Compound & Case & Method & Remark & Result \\
\hline
Cl substituting for Ni at the coincidence interface of Pnma NiSi(010) with Ta-terminated WC-type TaN(0001) & Γ = 1/1.42 atoms/nm², 5:19 interface supercell, twisted by 7.4°, TaN lattice strained 3.5% and -3% & RPBE & the same calculation in r2SCAN missed its lab check; an idealized interface, with no sites tried inside the TaN; the conductor would break within itself first & Rice-Wang change in cleavage work per impurity atom (negative when embrittling), impurity left on the TaN side of the cleaved interface -4.24 eV \\
N at the Ru(0001)/Si-terminated 3C-SiC(111) coincidence interface & Γ = 1/0.76 atoms/nm², 4:3 interface supercell, twisted by 30°, SiC lattice strained 1.4% and 1.4% & RPBE & the same calculation in r2SCAN missed its lab check; an idealized interface, with no sites tried inside the SiC & Rice-Wang embrittlement energy per solute atom, signed negative for embrittlers and positive for cohesion enhancers, solute ending up on the Ru fracture surface -1.23 eV \\
interstitial C at the coincidence interface of tetragonal MoSi2(110) with N-terminated wurtzite AlN(000-1) & Γ = 1/0.71 atoms/nm², 4:9 interface supercell, twisted by 0.1°, AlN lattice strained -2.8% and -3.1% & DFT (PBEsol) & the same calculation in r2SCAN missed its lab check; an idealized interface, with no sites tried inside the AlN; the fracture surfaces are metastable; the conductor would break within itself first & Rice-Wang change in cleavage work per impurity atom (negative when embrittling), impurity left on the MoSi2 side of the cleaved interface -1.43 eV \\
C at a Σ = 19 (116)[1-10] symmetric tilt GB in body-centred cubic Mo & solute coverage of one atom per 0.61 nm² & r2SCAN meta-GGA & only its sign was checked against measurements & free-surface minus interface segregation energy per solute atom (Rice-Wang, negative = embrittling), with the most stable site on either fracture surface -0.20 eV; areal change in separation energy caused by the solute, for the most favorable site on either fracture surface -0.05 J m-2 \\
interstitial B at the coincidence interface of tetragonal MoSi2(110) with β-Si3N4(0001) & one solute atom per 0.53 nm², matched at 3:1 surface cells, rotated by 29.9°, Si3N4 strained by 3.1% and 2.8% & RPBE & the same calculation in r2SCAN missed its lab check; an idealized interface, with no sites tried inside the Si3N4; the fracture surfaces are metastable; includes a transfer of charge that parted faces wouldn't have & Rice-Wang change in cleavage work per impurity atom (negative when embrittling), impurity left on the Si3N4 side of the cleaved interface 0.92 eV \\
S substituting for Al at the Σ9 (221)[1-10] symmetric tilt grain boundary in CsCl-type NiAl & one solute atom per 0.74 nm² & RPBE & not checked against measurements; the cut leaves faces that lie above the crystal's plain ones & free-surface minus interface segregation energy per solute atom (Rice-Wang, negative = embrittling), with the most stable site on either fracture surface -1.94 eV \\
chlorine at the Σ7 (321)[-111] symmetric tilt grain boundary in fcc rhodium & solute coverage of one atom per 0.81 nm² & r2SCAN meta-GGA & only its sign was checked against measurements; the host has moments that may be an artifact & Rice-Wang change in work of separation per solute atom, solute left in its as-cleaved position (negative if embrittling) -2.80 eV; change in work of separation per unit area (solute left in its as-cleaved position) -0.55 J m-2 \\
sulfur at the coincidence-lattice interface of rhodium (111) with the (0001) face of β-phase Si3N4 & Γ = 1/1.56 atoms/nm², 25:3 interface supercell, twisted by 30°, Si3N4 lattice strained 2% and 2% & r2SCAN meta-GGA & this method missed its lab check; an idealized interface, with no sites tried inside the Si3N4; the host has moments that may be an artifact; includes a transfer of charge that parted faces wouldn't have & Rice-Wang change in cleavage work per impurity atom (negative when embrittling), impurity left on the Si3N4 side of the cleaved interface 0.74 eV; segregation-induced change in W_sep per unit area (solute staying on the Si3N4 fracture surface) 0.08 J m-2 \\